Calculated properties

[r²SCAN+rVV10] hydroxylated α-cristobalite SiO2(101) with 4.9 single silanols per nm², reaction O-Si(nPr)(OMe)2* + H → O-Si(OMe)2* + C3H8 (ligand's removal by a hydrogen atom; following O-H* + Si(nPr)(OMe)3 → O-Si(nPr)(OMe)2* + MeOH; the grafted Si is bonded to one O of the surface), lateral cell area of 1.63 nm²: TS distance between the H and C atoms that become bonded = 1.42 angstrom, d(Si–C) at the TS (bond cleaved) = 2.16 angstrom, lower bound on the imaginary vibrational wavenumber of the transition state = 1187 1/cm